Computed values

compound & system & theory & remark & result \\
\hline
Ga$_2$O$_3$ in the amorphous phase & O atom (bonded to 3 Ga at 1.85 to 1.91 Å) (the lower in coupling of 2 such), defect-free, quenched sample 1 & HSE06 on r2SCAN geometries & such values missed their lab check; a learned potential made the glass & electric quadrupole coupling constant C_Q of the O-17 nucleus 5.58 MHz \\
In$_2$O$_3$ in the amorphous phase & O atom (bonded to 4 In; 3.45 Å from the defect) at an O vacancy (charge 0; the missing O was bonded to 3 In; nearest metals In at 1.8 Å, In at 1.8 Å, In at 2.5 Å, In at 3.4 Å and In at 3.7 Å) & LAK on r2SCAN geometries & such values missed their lab check; a learned potential made the glass; the sign means little, as η is near 1 & electric quadrupole coupling constant C_Q of the O-17 nucleus -2.21 MHz \\
a-InGaZnO$_4$ (low density, 5.53 g/cc) & O atom (bonded to 2 In and 1 Zn; 3.68 Å from the defect) at an O vacancy (charge 0; the missing O was bonded to 2 In and 1 Zn; nearest metals In at 1.6 Å, In at 1.9 Å, Zn at 3.4 Å, Zn at 3.4 Å and Zn at 3.5 Å) & LAK on r2SCAN geometries & such values missed their lab check; a learned potential made the glass & electric quadrupole coupling constant C_Q of the O-17 nucleus 5.09 MHz \\
amorphous In-Ga-Zn oxide (In:Ga:Zn = 2:1:2) & O atom (bonded to 4 In; 3.62 Å from the defect) at an O vacancy (charge +2; the missing O was bonded to 2 In and 2 Zn; nearest metals Zn at 1.8 Å, In at 2.3 Å, Zn at 2.9 Å, In at 2.9 Å and Zn at 3.2 Å) & LAK on r2SCAN geometries & such values missed their lab check; a learned potential made the glass & electric quadrupole coupling constant C_Q of the O-17 nucleus -2.14 MHz \\
amorphous indium zinc oxide with an atomic In:Zn ratio of 1:1 & O atom (bonded to 3 In and 1 Zn; to 4 In and 1 Zn without the defect; 3.78 Å from the defect) at interstitial H (charge -1; as H on metal; nearest metals Zn at 1.7 Å, In at 1.8 Å, Zn at 2.7 Å, Zn at 2.8 Å and Zn at 2.8 Å) & r2SCAN & such values missed their lab check; a learned potential made the glass; usually not the lowest form at this charge & electric quadrupole coupling constant C_Q of the O-17 nucleus 3.62 MHz; η (EFG) 0.47 \\
a-InGaZnO (In:Ga:Zn = 2:3:1) & O atom (bonded to 3 Ga; 2.62 Å from the defect) at an O vacancy holding one H (charge +1; as H on metal; the missing O was bonded to 1 In, 2 Ga and 1 Zn; nearest metals Ga at 2.0 Å, Ga at 2.2 Å, Zn at 2.2 Å, In at 2.6 Å and Ga at 2.9 Å) & HSE06 on r2SCAN geometries & such values missed their lab check; a learned potential made the glass; includes a lasting rearrangement of the glass & electric quadrupole coupling constant C_Q of the O-17 nucleus 6.18 MHz \\
a-InGaZnO (In:Ga:Zn = 1:3:2) & O atom (bonded to 1 In, 1 Ga and 1 Zn; 3.66 Å from the defect) at an O vacancy holding one H (charge -1; as H on metal; the missing O was bonded to 1 In and 2 Ga; nearest metals Ga at 1.8 Å, Ga at 2.0 Å, Ga at 2.8 Å, In at 3.0 Å and Zn at 3.3 Å) & LAK on r2SCAN geometries & such values missed their lab check; a learned potential made the glass; metals trap two of the electrons, and in HSE06 such forms are almost never as stable as charge +1; includes a lasting rearrangement of the glass & electric quadrupole coupling constant C_Q of the O-17 nucleus 4.58 MHz \\
a-InGaZnO (In:Ga:Zn = 3:1:1) & O atom (bonded to 3 In and 1 Ga; 3.27 Å from the defect) at interstitial H (charge -1; as H on metal; nearest metals In at 1.9 Å, In at 1.9 Å, Ga at 2.7 Å, Zn at 3.0 Å and Zn at 3.0 Å) & r2SCAN & such values missed their lab check; a learned potential made the glass; usually not the lowest form at this charge; includes a lasting rearrangement of the glass; the sign means little, as η is near 1 & electric quadrupole coupling constant C_Q of the O-17 nucleus 2.42 MHz; η (EFG) 0.92 \\
a-InGaZnO (In:Ga:Zn = 10:1:1) & O atom (bonded to 4 In at 2.13 to 2.39 Å), defect-free, quenched sample 4 & HSE06 on r2SCAN geometries & such values missed their lab check; a learned potential made the glass & electric quadrupole coupling constant C_Q of the O-17 nucleus 1.15 MHz \\
a-InGaZnO (In:Ga:Zn = 5:1:3) & O atom (neighbours Zn at 1.92 Å (which has 4 O), In at 2.12 Å (6 O), In at 2.17 Å (6 O); 2.61 Å from the defect) at interstitial H (charge -1; as H on metal; nearest metals Zn at 1.7 Å, In at 1.7 Å, Zn at 2.5 Å, In at 3.1 Å and In at 3.3 Å) & r2SCAN & such values missed their lab check; a learned potential made the glass; usually not the lowest form at this charge & electric quadrupole coupling constant C_Q of the O-17 nucleus 4.67 MHz; η (EFG) 0.15 \\
a-InGaZnO (In:Ga:Zn = 5:1:6) & O atom (bonded to 3 In and 1 Zn; 2.61 Å from the defect) at an O vacancy holding one H (charge -1; as H on metal; the missing O was bonded to 2 In and 2 Zn; nearest metals In at 1.6 Å, In at 1.9 Å, In at 2.5 Å, Zn at 2.5 Å and Zn at 2.8 Å) & LAK on r2SCAN geometries & such values missed their lab check; a learned potential made the glass; it may ionize in a larger cell; metals trap two of the electrons, and in HSE06 such forms are almost never as stable as charge +1; includes a lasting rearrangement of the glass & electric quadrupole coupling constant C_Q of the O-17 nucleus 2.63 MHz \\
amorphous indium zinc oxide with an atomic In:Zn ratio of 2:1 & O atom (bonded to 3 In and 1 Zn; 3.46 Å from the defect) at interstitial H (charge +1; as a hydroxyl; nearest metals In at 2.4 Å, In at 2.7 Å, In at 2.8 Å, In at 2.9 Å and In at 3.3 Å) & r2SCAN & such values missed their lab check; a learned potential made the glass & electric quadrupole coupling constant C_Q of the O-17 nucleus -1.61 MHz; η (EFG) 0.46 \\
a-InGaZnO (In:Ga:Zn = 2:1:3) & O atom (bonded to 1 In, 1 Ga and 1 Zn; 3.79 Å from the defect) at interstitial H (charge +1; as a hydroxyl; nearest metals Zn at 2.4 Å, Zn at 2.4 Å, In at 2.7 Å, In at 2.8 Å and In at 2.8 Å) & LAK on r2SCAN geometries & such values missed their lab check; a learned potential made the glass & electric quadrupole coupling constant C_Q of the O-17 nucleus 4.66 MHz \\
a-InGaZnO (In:Ga:Zn = 3:1:2) & O atom (bonded to 2 In and 1 Ga; 3.99 Å from the defect) at interstitial H (charge +1; as a hydroxyl; nearest metals Zn at 2.3 Å, Ga at 2.4 Å, Zn at 2.7 Å, In at 2.8 Å and Ga at 2.9 Å) & HSE06 on r2SCAN geometries & such values missed their lab check; a learned potential made the glass & electric quadrupole coupling constant C_Q of the O-17 nucleus 5.62 MHz \\
a-InGaZnO (In:Ga:Zn = 2:1:1) & O atom (bonded to 1 In and 2 Ga; 2.77 Å from the defect) at interstitial H (charge +1; as a hydroxyl; nearest metals Ga at 2.3 Å, In at 2.4 Å, Ga at 2.5 Å, Ga at 2.8 Å and In at 3.0 Å) & r2SCAN & such values missed their lab check; a learned potential made the glass & electric quadrupole coupling constant C_Q of the O-17 nucleus 4.75 MHz; η (EFG) 0.74 \\
a-InGaZnO (In:Ga:Zn = 4:1:1) & O atom (of a hydroxyl; neighbours Zn at 2.02 Å (which has 4 O), In at 2.25 Å (5 O), In at 2.40 Å (5 O); H at 0.992 Å; 0.99 Å from the defect) at interstitial H (charge +1; as a hydroxyl; nearest metals Zn at 2.5 Å, In at 2.6 Å, Ga at 2.6 Å, In at 2.7 Å and In at 3.0 Å) & HSE06 on r2SCAN geometries & such values missed their lab check; a learned potential made the glass & electric quadrupole coupling constant C_Q of the O-17 nucleus -4.37 MHz; η (EFG) 0.24 \\
amorphous gallium zinc oxide with an atomic Ga:Zn ratio of 1:5 & O atom (of a hydroxyl; neighbours Zn at 1.97 Å (which has 4 O), Zn at 2.05 Å (4 O), Zn at 2.06 Å (4 O); H at 0.980 Å; 0.98 Å from the defect) at interstitial H (charge -1; as a hydroxyl; nearest metals Zn at 2.5 Å, Zn at 2.6 Å, Zn at 2.7 Å, Zn at 3.0 Å and Zn at 3.0 Å) & HSE06 on r2SCAN geometries & such values missed their lab check; a learned potential made the glass; it may ionize in a larger cell; metals trap two of the electrons, and in HSE06 such forms are almost never as stable as charge +1 & electric quadrupole coupling constant C_Q of the O-17 nucleus -5.63 MHz; η (EFG) 0.29 \\
amorphous indium gallium oxide with an atomic In:Ga ratio of 1:1 & O atom (bonded to 2 In and 2 Ga at 1.94 to 2.25 Å), defect-free, quenched sample 2 & LAK on r2SCAN geometries & such values missed their lab check; a learned potential made the glass & electric quadrupole coupling constant C_Q of the O-17 nucleus 2.41 MHz \\
amorphous In-Zn oxide (In:Zn = 1:3) & O atom (bonded to 1 In and 3 Zn at 1.97 to 2.16 Å), defect-free, quenched sample 1 & LAK on r2SCAN geometries & such values missed their lab check; a learned potential made the glass & electric quadrupole coupling constant C_Q of the O-17 nucleus 1.32 MHz \\
amorphous gallium zinc oxide with an atomic Ga:Zn ratio of 5:1 & O atom (bonded to 2 Ga and 1 Zn; 3.61 Å from the defect) at an O vacancy (charge +2; the missing O was bonded to 2 Ga and 1 Zn; nearest metals Ga at 2.0 Å, Zn at 2.4 Å, Ga at 2.9 Å, Ga at 3.0 Å and Ga at 3.1 Å) & r2SCAN & such values missed their lab check; a learned potential made the glass; includes a lasting rearrangement of the glass & electric quadrupole coupling constant C_Q of the O-17 nucleus 5.32 MHz; η (EFG) 0.40 \\
a-InGaZnO (In:Ga:Zn = 1:4:1) & O atom (bonded to 3 Ga; 3.71 Å from the defect) at interstitial H (charge -1; as a hydroxyl; nearest metals Ga at 2.4 Å, Zn at 2.5 Å, Zn at 2.5 Å, Ga at 2.8 Å and In at 3.0 Å) & r2SCAN & such values missed their lab check; a learned potential made the glass; it may ionize in a larger cell; metals trap two of the electrons, and in HSE06 such forms are almost never as stable as charge +1 & electric quadrupole coupling constant C_Q of the O-17 nucleus 4.83 MHz; η (EFG) 0.43 \\
a-InGaZnO (In:Ga:Zn = 4:2:3) & O atom (bonded to 2 In and 2 Zn; 2.79 Å from the defect) at an O vacancy (charge 0; the missing O was bonded to 2 In and 2 Zn; nearest metals In at 1.7 Å, In at 2.2 Å, Zn at 2.2 Å, Zn at 2.6 Å and In at 3.4 Å) & HSE06 on r2SCAN geometries & such values missed their lab check; a learned potential made the glass & electric quadrupole coupling constant C_Q of the O-17 nucleus 3.34 MHz \\
amorphous In-Ga-Zn oxide (In:Ga:Zn = 1:2:1) & O atom (bonded to 1 In, 2 Ga and 1 Zn; 3.02 Å from the defect) at interstitial H (charge +1; as a hydroxyl; nearest metals Zn at 2.4 Å, Zn at 2.5 Å, Zn at 2.7 Å, Ga at 3.1 Å and Ga at 3.1 Å) & r2SCAN & such values missed their lab check; a learned potential made the glass & electric quadrupole coupling constant C_Q of the O-17 nucleus -0.55 MHz; η (EFG) 0.56 \\
amorphous In-Ga-Zn oxide (In:Ga:Zn = 2:2:1) & O atom (bonded to 2 In and 1 Ga; 3.96 Å from the defect) at interstitial H (charge -1; as H on metal; nearest metals In at 1.8 Å, Ga at 2.7 Å, In at 2.9 Å, Ga at 3.3 Å and Ga at 3.7 Å) & r2SCAN & such values missed their lab check; a learned potential made the glass; usually not the lowest form at this charge; includes a lasting rearrangement of the glass & electric quadrupole coupling constant C_Q of the O-17 nucleus 5.35 MHz; η (EFG) 0.62 \\